{"formula": "Pt2NBr", "sg": "P-4m2", "xc": "PET-OMAD-S (machine-learned potential)", "elastic constant C44 [GPa]": 16.95, "Poisson's ratio (Hill average)": 0.398, "longitudinal speed of sound in a polycrystal [km/s]": 3.564, "transverse speed of sound in a polycrystal [km/s]": 1.469, "elastic Debye temperature [K]": 195.5}
{"formula": "Li₂TaSbO₆", "sg": "R3", "case": "biaxially strained by +1% in the (0001) plane, cell otherwise fixed", "xc": "DFT-LDA", "mean distance to the nearest neighbour [Å]": 1.963, "shortest distance from Sb to its first shell of neighbours [Å]": 1.964, "longest distance from Sb to its first shell of neighbours [Å]": 2.004}
{"formula": "ScYO3", "sg": "R-3c", "xc": "GGA-PBEsol", "remark": "doubtful", "volume [Å³/atom]": 13.8}
{"formula": "PbHgSTe", "sg": "Pmm2", "xc": "GGA-PBEsol", "energy of formation [eV/atom]": -0.20}